Computed values

## InSb-IV in No. 63, (001)-oriented surface, top layer Sb, then In
r2SCAN+rVV10 results
surface formation energy: 0.46 J/m^2

## Ga$_3$O$_{14}$SbSi$_2$Sr$_3$ in No. 150, (10$\bar{1}$0)-oriented surface, top layer O, then Sr
r2SCAN meta-GGA results
surface formation energy: 1.09 J/m^2

## Au$_4$Cd$_2$Ce in No. 139, (101)-oriented surface, top layer a half layer of Ce, then Cd
r2SCAN meta-GGA results
surface formation energy: 1.02 J/m^2

## BiO$_7$Y$_3$ in No. 2, (102)-oriented surface, top layer 3 O, then 3 O and O
r2SCAN meta-GGA results
surface formation energy: 0.90 J/m^2

## CaAg2ZrF8 in I-4, (100) surface, ending in F over F and 2 F
r2SCAN meta-GGA results
surface formation energy: 0.42 J/m^2

## Ca$_2$O$_4$Si in No. 14, (001)-oriented surface, top layer O, then 2 Ca
r2SCAN meta-GGA results
surface formation energy: 1.05 J/m^2

## AlAuSm in No. 62, (001)-oriented surface, top layer Sm, then Au
r2SCAN meta-GGA results
surface formation energy: 1.45 J/m^2

## As$_2$Ni$_5$O$_{12}$ in No. 12, (010)-oriented surface, top layer Ni$_2$O$_4$, then NiO$_4$As$_2$
r2SCAN meta-GGA results
surface formation energy: 1.39 J/m^2

## Mo$_2$O$_8$Zr in No. 12, (001)-oriented surface, top layer O, then Mo
r2SCAN+rVV10 results
surface formation energy: 0.29 J/m^2

## InLa$_2$Pd$_2$ in No. 127, (100)-oriented surface, top layer a half layer of In, then Pd
r2SCAN meta-GGA results
surface formation energy: 1.07 J/m^2

## F$_6$MnSr in No. 166, (11$\bar{2}$0)-oriented surface, top layer 2 F, then SrMnF$_2$
r2SCAN+U results
surface formation energy: 0.27 J/m^2

## In$_7$K$_2$Sr in No. 63, (010)-oriented surface, top layer K$_2$Sr, then 2 In
r2SCAN meta-GGA results
surface formation energy: 0.43 J/m^2

## Cu$_2$O$_4$S in No. 70, (111)-oriented surface, top layer Cu, then O
r2SCAN+rVV10 results
surface formation energy: 0.39 J/m^2

## Ge$_6$Mn$_6$Zr in No. 191, (0001)-oriented surface, top layer a half layer of Ge, then Ge
r2SCAN meta-GGA results
surface formation energy: 1.62 J/m^2

## BaO$_2$Se$_2$SrZn$_2$ in No. 156, (11$\bar{2}$0)-oriented surface, top layer BaO2Se2SrZn2, then BaO2Se2SrZn2
r2SCAN meta-GGA results
surface formation energy: 0.54 J/m^2

## T2-MgAl2C2 in P-3m1, (10-11) surface, ending in Al over C
r2SCAN meta-GGA results
surface formation energy: 1.60 J/m^2

## Nb$_2$P$_5$ in No. 62, (001)-oriented surface, top layer P, then P, 2 Nb and P
r2SCAN meta-GGA results
surface formation energy: 0.98 J/m^2

## Al$_4$Sr in No. 139, (001)-oriented surface, top layer a half layer of Sr, then Al
r2SCAN meta-GGA results
surface formation energy: 1.08 J/m^2

## LaMnNSi in No. 129, (100)-oriented surface, top layer LaMnNSi, then LaMnNSi
r2SCAN meta-GGA results
surface formation energy: 1.57 J/m^2

## Sr3CaRhO6 in R-3c, (11-20) surface, ending in 2 Sr over 2 O
r2SCAN meta-GGA results
surface formation energy: 0.97 J/m^2

## AlIrO$_4$ in No. 65, (100)-oriented surface, top layer O, then AlIrO$_2$
r2SCAN meta-GGA results
surface formation energy: 1.82 J/m^2

## ordered Mg$_{0.8}$Cd$_{0.2}$Te in No. 156, (11$\bar{2}$0)-oriented surface, top layer Mg$_4$CdTe$_5$, then Mg$_4$CdTe$_5$
r2SCAN+rVV10 results
surface formation energy: 0.42 J/m^2

## inverse perovskite InNTb$_3$, (111)-oriented surface, top layer a half layer of N, then Tb$_3$In
r2SCAN meta-GGA results
surface formation energy: 1.50 J/m^2

## monoclinic MnS$_4$Sb$_2$, (100)-oriented surface, top layer Sb, then 2 S
r2SCAN+rVV10 results
surface formation energy: 0.42 J/m^2